First-principles data

r2SCAN predicts that Sc₂SbS [Pnma, #62] has a volume of 22 Å³/atom.